Computed values

At the PET-OMat-S (machine-learned potential) level, CoNb2Ni in Pmmm shows a shear modulus (Hill average) of 39.24 GPa, a Young's modulus (Hill average) of 110.1 GPa, a Poisson's ratio (Hill average) of 0.403, a longitudinal speed of sound in a polycrystal of 5.230 km/s, a transverse speed of sound in a polycrystal of 2.110 km/s and an elastic Debye temperature of 293.1 K.

At the PET-OMat-S (machine-learned potential) level, AlGaN2 in P4/mmm shows a shear modulus (Hill average) of 161.2 GPa, a Young's modulus (Hill average) of 385.9 GPa, an elastic constant C11 of 480.1 GPa, an elastic constant C12 of 9.13 GPa, an elastic constant C13 of 149.3 GPa and an elastic constant C33 of 336.9 GPa.